Calculated properties

Formula  Symmetry  System  Functional  Remark  Result
Si$_{3}$N$_{4}$ (amorphous, surface NH$_{2}$: 4.3 nm⁻², surface NH: 4.3 nm⁻²)  -  band of the rock of CH3 bonded to Si (the 3rd highest in wavenumber of 4 such; one mode per cell) at the reacting site after the step N-H* + SiMe3(NMe2) → N-SiMe3* + HNMe2, supercell cross-section 1.2 nm²  r2SCAN+rVV10  one small patch, and a learned potential made the glass; the product may have lower forms  share of the named motion in the band 73 %
P substituting for Ti at the coincidence interface of C54 TiSi$_{2}$(001) with Ta-terminated WC-type TaN(0001)  -  solute density one per 1.38 nm², 7:19 coincidence cell, 4.2° rotation, TaN strained by -1.2% and -1.8%, cell setting with a shortest and c longest  RPBE  not checked against measurements; an idealized interface, with no sites tried inside the TaN  segregation energy from a substitutional site in bulk TiSi2 (negative if bound) (most stable site) -3.16 eV
amorphous In-Ga-Zn-O (In:Ga:Zn = 1:4:1)  -  O atom (of a hydroxyl; neighbours Zn at 1.92 Å (which has 3 O), Zn at 2.06 Å (4 O), Ga at 2.22 Å (6 O); H at 0.968 Å; 0.97 Å from the defect) at an O vacancy holding two H (charge +2; as one H on metal and a hydroxyl; the missing O was bonded to 1 In, 1 Ga and 2 Zn; nearest metals Zn at 1.9 Å, Zn at 2.0 Å, Ga at 2.2 Å, In at 2.4 Å and Ga at 3.5 Å)  LAK on r2SCAN geometries  such values missed their lab check; a learned potential made the glass; the structure isn't a minimum in HSE06  quadrupole coupling C_Q of ¹⁷O -7.02 MHz; field-gradient asymmetry η 0.55
bare β-Mo$_{2}$N(001)  -  ordered monolayer of the phosphonic acid C8H19O3P (R-PO(OH)2 → RPO3H* + ½ H2, R = octyl), coverage 3.69 molecules nm⁻², 2 per surface cell  r2SCAN+rVV10 on rev-vdW-DF2 geometries  this kind of calculation missed its lab check; r2SCAN+rVV10's magnetism here may be an artefact; such changes were mostly too negative; protons moved, so the layer isn't quite the equation's product  change in work function on coating -1.01 eV
Ge(100) (2×1) dimer surface, one OH and one H per dimer, OH on the same-side atom of successive dimers  -  reaction O-H* + SiH(NMe2)3 → O-SiH(NMe2)2* + HNMe2 (first ligand exchange), periodic surface cell, 1.28 nm²  rev-vdW-DF2//r2SCAN+rVV10  r2SCAN+rVV10 missed its lab check on barriers  activation barrier (from the adsorbed state) 0.59 eV; transition-state energy (relative to the separated reactants) -0.20 eV; reverse barrier (from the adsorbed products) 0.81 eV; overall barrier (largest rise from any state to a later one, desorption included) 0.59 eV
clean Re(0001) surface  -  N atom (in C2H6N; bonded to 2 C, and to 2 Re of the surface) of the adsorbed product of the step SiMe3(NMe2) → SiMe3* + NMe2*, θ = 0.95 nm⁻²  r2SCAN ΔSCF on r2SCAN+rVV10 geometries  its lab check passed, but had no case like this; the product may have lower forms  core-level N 1s binding energy (from the Fermi level, calibrated to one measured line) 398.49 eV
near-interface Ga dangling bond with three As back-bonds at Al$_{2}$O$_{3}$/In$_{0.5}$Ga$_{0.5}$As(110)  -  1.2 Å into the In0.5Ga0.5As from interface 1, the upper (110) face of In0.5Ga0.5As against Al2O3, total charge 0, reaction: Ga• + H2 → Ga-H + H  r2SCAN+rVV10  one path at one site in one model; not checked against measurements  reaction energy from separated reactants to separated products 1.66 eV
SiH3(NMe2) adsorbed on α-quartz SiO2(10-10) with 7.6 vicinal silanols per nm²  -  adsorbed as the whole molecule, 0.76 per square nanometre  rev-vdW-DF2//r2SCAN+rVV10  the same calculation in r2SCAN+rVV10 missed its lab check  adsorption energy (negative if bound) -0.72 eV
amorphous In-Ga-Zn-O (In:Ga:Zn = 2:3:1)  -  In atom (bonded to 6 O; 3.57 Å from the defect) at interstitial H (charge +1; as a hydroxyl; nearest metals Ga at 2.5 Å, In at 2.6 Å, Ga at 2.7 Å, In at 2.9 Å and Ga at 2.9 Å)  LAK on r2SCAN geometries  such values missed their lab check, which had only other elements; a learned potential made the glass; the sign means little, as η is near 1  quadrupole coupling C_Q of ¹¹⁵In -158 MHz
bare monoclinic HfO2(001)  -  Cl atom (bonded to Zr, and to 2 Hf of the surface) of intact adsorbed ZrCl4, coverage 0.95 per nm²  r2SCAN ΔSCF on r2SCAN+rVV10 geometries  its lab check passed, but had no case like this; the surface is metastable, as it has a lower form; partly dissociated, with a bond stretched by over 18%; a bond of the surface opens  core-level Cl 2p3/2 binding energy (from the vacuum level of the adsorbate-free surface, calibrated to one measured line) 205.03 eV
CuAu-I ordered In$_{0.5}$Ga$_{0.5}$As  No. 115  Ag replacing Ga (AgGa), In and Ga in alternate (001) planes (the real alloy is mostly random), charge 0, atom: As with 1 Ga at 2.42 Å, 1 Ag at 2.56 Å and 2 In at 2.61 Å, 2.6 Å from the defect  HSE06 ΔSCF on r2SCAN geometries  such values missed their lab check; the ground state's spin is unsure; one k-point can split like atoms by about 0.3 eV; less sure, as charge may have moved towards the hole  core-level As 3d binding-energy shift (relative to the perfect crystal) -0.45 eV
alpha-Al$_{2}$O$_{3}$  -  Zn-F pair (ZnAl–FO), ground-state configuration in each charge state  HSE06  not checked against measurements  relaxation volume (charge -2, Fermi level at the valence band top) 12.3 Å³; relaxation volume (charge -2, Fermi level at the conduction band bottom) -4.2 Å³; slope of the formation energy with tensile biaxial strain in the (001) plane (charge -2, Fermi level at the valence band top) -509 meV/%; slope of the formation energy with tensile strain under uniaxial stress along [100] (charge -2, Fermi level at the valence band top, minimum over orientations) -224 meV/%; slope of the formation energy with tensile strain under uniaxial stress along [100] (charge -2, Fermi level at the valence band top, maximum over orientations) -153 meV/%
hexagonal Ti$_{5}$Si$_{3}$  No. 193  V_Si–F complex, F neighboring 3 Ti, incl. Si vacancy formation, μ_F from HF with H$_{2}$ as product, μ_Si from pure Si  r2SCAN  not checked against measurements  solution energy (without zero-point energy) 2.50 eV; solution energy (with zero-point energy) 2.43 eV
a free-standing (101) film of 6 cation layers cut from tetragonal (P42/nmc) ZrO2  -  indexed on a 3.6 × 3.6 × 5.2 Å cell, with 2 H2O taken up on each face, doped with 2 N for O and 1 O vacancy per 45 Å² cell, dopants in the middle layers  r2SCAN+rVV10  not checked against measurements  mean number of cations bound to N 4; mean bond length of N 2.150 Å; mean Bader charge of N -1.69 e; shortest distance from N to O vacancy 4.37 Å; shortest distance from N to N 3.60 Å; shortest distance from O vacancy to N 2.29 Å
amorphous-phase LaAlO$_{3}$  -  one Ne atom, at one cell's bottleneck, in a ring of 1 Al, 3 La and 4 O atoms, centred 1.68 Å from the nearest atom of the undisturbed glass, closest contact Ne to O 2.40 Å  r2SCAN on r2SCAN+rVV10 geometries  not checked against measurements; a learned potential made the glass; bonds of the glass change; a structure isn't fully relaxed; a lower site may be missing  barrier to diffusion (highest point of the easiest path through the glass, relative to the lowest site) 1.25 eV
gaseous MoF5(NHMe)  -  name: pentafluoro(methylamido)molybdenum  binary-encounter-Bethe (BEB) theory on G0W0 levels//ωB97X-D3(BJ)  not checked against measurements  peak total electron-impact ionization cross section 15.2 Å²; electron energy at the peak of the ionization cross section 104 eV
diffusion of the pair of substitutional S and a vacancy on Si sites along the coincidence interface of tetragonal MoSi2(110) with N-terminated TiN(111)  -  4:9 supercell match, relative rotation 0.1°, with the strain (0.9% and 0.6%) applied to TiN  RPBE  the same calculation in r2SCAN missed its lab check; an idealized interface  migration barrier (along [-111]) 1.66 eV; migration barrier (in the plane, perpendicular to [-111]) 1.66 eV; migration barrier in the easiest direction minus the bulk's 0.61 eV; migration barrier in the easiest direction minus the bulk's, plus the segregation energy -0.74 eV
amorphous HfO$_{2}$ film on amorphous InGaZnO$_{4}$  -  O atom (bonded to 3 Hf at 2.04 to 2.13 Å; 2.7 Å from the defect's centre; 1.7 Å into the amorphous HfO2 from the interface) at an O vacancy with added H (charge +3; 2.7 Å into the amorphous HfO2 from the interface) in a stack  HSE06 ΔSCF  atoms' shifts narrowly missed their lab check; one small model of the interface; includes a wider rearrangement of the stack; atoms move off their sites; the passivant doesn't stay bonded at the defect  core-level O 1s binding-energy shift (relative to the same atom without the defect) 0.65 eV
loss of one H atom from adsorbed HCHO to the Ru(0001) surface, leaving HCO* and H*, at a CH$_{3}$ precoverage of 5.9 per nm²  -  cell cross-section 1.02 nm^2  harmonic transition-state theory on r2SCAN+rVV10//rev-vdW-DF2  the same calculation in rev-vdW-DF2 missed its lab check on clean surfaces' barriers; any barrier to entering the layer is left out  log10 of the reaction probability per collision from the gas (300 °C, if the layer doesn't block it) 0.0
wurtzite AlN  No. 186  Zr-Mg pair (ZrAl–MgAl), spin-1/2 center with charge -1, near-Cs symmetry  HSE06  -  net spin on all the Al atoms 0.15 electrons; net spin on all the Mg atoms 0.02 electrons; net spin on all the N atoms 0.21 electrons; net spin on all the Zr atoms 0.62 electrons
SiO2 on Si(110)  -  Si atom (bonded to 2 O at 1.61 to 1.62 Å and 2 Si at 2.31 to 2.35 Å; bonded to the added O; 0.9 Å into the Si from the interface) at interstitial O (charge 0; 0.3 Å into the Si from the interface) in a stack  r2SCAN ΔSCF on HSE06 geometries  atoms' shifts narrowly missed their lab check; one small model of the interface; the frozen core made Si's shifts 12% too large in test molecules  core-level Si 2p binding-energy shift (relative to the mean line inside the Si without the defect) 1.49 eV
free-standing 2H-MoTe$_{2}$ monolayer containing C_Te next to V_Te in the opposite Te sublayer  -  -  HSE06  -  most stable charge with Fermi level in mid gap 0.00 e; highest stable charge 0.00 e; lowest stable charge -1 e
gas-phase dissociation AsMe2(NHtBu) → AsMe2 + NHtBu  -  -  PBE0-D3(BJ)//ωB97X-D3(BJ)  not checked against measurements  bond dissociation energy at 0 K 2.61 eV
amorphous GeSe  -  one He atom, at one cell's bottleneck, centred 2.5 Å from the nearest atom of the undisturbed glass, closest contact He to Se 2.78 Å  r2SCAN+rVV10  not checked against measurements; a learned potential made the glass  barrier to permeation (highest point of the easiest path through the glass, relative to the free gas) 0.30 eV; barrier to diffusion (highest point of the easiest path through the glass, relative to the lowest site) 0.32 eV; zero-point correction to the barrier to permeation 0.04 eV
gaseous SiCl3(acac)  -  name: (acetylacetonato)trichlorosilane  G0W0@ωB97X-D3(BJ)//ωB97X-D3(BJ)  not checked against measurements  binding energy of occupied level 21 (counted from the highest, with levels of like energy grouped) 20.6 eV; binding energy of occupied level 22 (counted from the highest, with levels of like energy grouped) 23.8 eV; binding energy of occupied level 23 (counted from the highest, with levels of like energy grouped) 23.9 eV; binding energy of occupied level 24 (counted from the highest, with levels of like energy grouped) 24.7 eV; binding energy of occupied level 25 (counted from the highest, with levels of like energy grouped) 25.1 eV; binding energy of occupied level 26 (counted from the highest, with levels of like energy grouped) 25.4 eV
(110) facet of α-PdCl$_{2}$  -  reaction Pd* + 2 Cl* + DME(g) → Pd vacancy + PdCl2(DME)(g) (DME = 1,2-dimethoxyethane) at a top Pd atom (originally bonded to 4 Cl), 1.55 nm^2 surface supercell  r2SCAN+rVV10  not checked against measurements  overall reaction energy per atom removed 3.24 eV
Br-terminated Si(100)-(2×1) (one Br per dimer atom)  -  one impact of a neutral 75 eV Ar atom, perpendicular incidence, target point 0.1 Å from the highest Si, line 0.77 Å from Br lying 2.1 Å above the top and 0.10 Å from Si lying at the top, substrate at 0 K  r2SCAN+rVV10 on r2SCAN geometries  not checked against measurements; not converged with the k-mesh; a longer run might end differently; one trajectory, not a mean  lasting energy change (of the relaxed slab and whatever left it, at rest, over the untouched slab and the free projectile) 14.68 eV
Mn in place of one Ti atom 2.2 Å below the TiN(100) surface  -  -  rev-vdW-DF2  -  largest displacement of a host atom 0.06 Å
zinc-blende Si$_{0.5}$Ge$_{0.5}$  -  O-F pair (O$_\text{i}$–F$_\text{i}$), an ordered alloy, charge 0, spin 1/2, about Cs symmetry, nucleus: O with 1 Si at 1.62 Å and 1 Ge at 1.86 Å, part of the defect, 2.61 Å from the atom with the most spin  HSE06  this charge is never the stable one; sensitive to the k-mesh  isotropic ¹⁷O hyperfine coupling a -59.1 MHz; axial ¹⁷O hyperfine coupling b (A∥ = a + 2b) -5.38 MHz; quadrupole coupling eQVzz/h of ¹⁷O -5.54 MHz; field-gradient asymmetry η 0.56; net spin on the atom (in its Voronoi cell) 0.049 electrons; net s spin on the atom (in its PAW sphere) 0.007 electrons
surface step Ir(CH$_{2}$CHCH$_{2}$)$_{3}$* + O* → Ir(CH$_{2}$CHCH$_{2}$)$_{2}$(CH$_{2}$CCH$_{2}$)* + OH* on an Ir(111) slab carrying 7.4 preadsorbed O atoms per nm²  -  cell cross-section 1.61 nm^2  r2SCAN+rVV10//rev-vdW-DF2  the same calculation in rev-vdW-DF2 missed its lab check on clean surfaces' barriers; the barrier may be too low, as DFT didn't follow the whole path; it binds differently on the clean surface; the clean surface's cell may differ in width  energy of the transition state less that on the clean surface, both relative to the gas 0.04 eV
cubic GaAs  No. 216  selenium on the arsenic sublattice at the As-core 90° Shockley partial dislocation, Burgers vector 1/6⟨112⟩, line along ⟨110⟩, glide plane (111), core structure: glide set, with the double-period reconstruction, one defect per 16.0 Å of line  r2SCAN  this method missed its lab check in Si; includes the potential of a charged line, which depends on the cell  binding energy to the dislocation (positive if they attract, Fermi level 0.2 eV above the valence band) -0.01 eV; binding energy to the dislocation (positive if they attract, Fermi level 0.82 eV above the valence band) 1.68 eV
the gas-phase protolysis Si(OCH3)4 + N2H4 → Si(NHNH2)(OCH3)3 + CH3OH  -  -  ωB97M-V//ωB97X-D3(BJ)  -  reaction enthalpy at 298 K 49.5 kJ/mol; Gibbs energy of reaction at 100 °C and 1 bar 43.9 kJ/mol; Gibbs energy of reaction at 200 °C and 1 bar 41.9 kJ/mol; Gibbs energy of reaction at 300 °C and 1 bar 39.9 kJ/mol; Gibbs energy of reaction at 400 °C and 1 bar 37.7 kJ/mol